DFT results

According to r²SCAN, Ca2Bi2O7 (space group Fd-3m, #227) has a V/N of 14.2 Å^3/atom.
At the r²SCAN+U level, K2FeVF6 (space group I4/mmm, #139) shows a ρ_calc of 3.52 g/cm³ and a signed distance to the hull of all other phases (positive above) of 16 meV atom⁻¹.
According to r²SCAN, Hf3Mn2 (space group I4/mmm, #139) has a shear elastic modulus of 49 GPa and a Young's modulus of 122 GPa.
At the r²SCAN level, LiTiSbO5 (space group P-1, #2) shows an enthalpy of formation of -2.30 eV per atom.
According to r²SCAN, GdNiAs (space group F-43m, #216) has a highest magnetic moment on any atom of 7.00 μB, a net magnetization of 0.00 T and an E(lowest non-FM order) − E(FM) of -4 meV per magnetic atom.
At the GGA-PBE level, Nb5Pt6Sn6 (space group C222, #21) shows a V/N of 21.9 Å^3/atom.
According to r²SCAN+U, Sr4NiTaO8 (space group Imma, #74) has a V/N of 13.8 Å^3/atom.
According to r²SCAN+U, ZnCoF5 (space group C2/c) has a highest magnetic moment on any atom of 3.10 μB, a net magnetization of 0.00 T and an E(lowest non-FM order) − E(FM) of -20 meV per magnetic atom.